Computed values

We ran HSE12s on Mg4PtCu (#97) and found that its average DOS within approximately ±0.2 eV of the Fermi level is 0.401 states/eV per atom.
We ran HISS+SOC on the (100) face of Pt2Ag (#11) (film thickness 8.1 Å) (remark: doubtful: it includes the strain energy of another functional's geometry) and found that its surface energy γ is 1.3 J/m2.
When SrVZnF6 (P312) is calculated with PBEsol, the K_0 is 72 GPa.
When a neutral Nb vacancy (site 3 of 3) in Nb2TiC3 (C2/m) (36-atom cell) is calculated with r2SCAN, the average DOS within approximately ±0.4 eV of the Fermi level is 0.269 states/eV per atom.
When the (010) face of Ag2GeS3 (#14) (film thickness 9.7 Å) is calculated with HSE06, the E_vac − E_CBM is 3.9 eV.
We ran r²SCAN+SOC on the (100) surface of BaMgAu2Zn (I-4m2) (6.5 Å film) and found that its average DOS within approximately ±0.2 eV of the Fermi level is 0.384 states/eV per atom.
We ran r2SCAN on a neutral nickel vacancy in Rh3Ni (#139) (32-atom supercell) and found that its average DOS within approximately ±0.4 eV of the Fermi level is 1.217 states/eV per atom, its spin polarization around the Fermi energy is -15.86 %, its cell spin magnetic moment is 12.99 Bohr magnetons and its largest atomic spin magnetic moment is 1.005 Bohr magnetons.
We ran LDA on the (101) face of NiAlNO (#129) (film thickness 6.3 Å) (remark: doubtful: the gap is so narrow that the bands may be crossed or inverted) and found that its calculated minimum direct energy gap is 0.401 eV.
We ran r2SCAN on the (11-20) face of CsLuTe2 (#194) (film thickness 8.8 Å) and found that its calculated E_g is 2.1 eV.
We ran HSE06 on copper substituting for rhodium in TaRh2Zn (#139) (1 in every 16 substituted) and found that its average DOS within approximately ±0.4 eV of the Fermi level is 0.307 states/eV per atom.
When the (100) surface of CaBiS2Br (C2/m) (13.2 Å film) is calculated with HSE12s, the valence band maximum below the vacuum level is 6.2 eV.
When aluminum substituting for boron in IrB (#194) (1 in every 16 substituted) is calculated with HSE06 (remark: doubtful: it includes the strain energy of another functional's geometry), the substitution energy E_sub is 0.8 eV.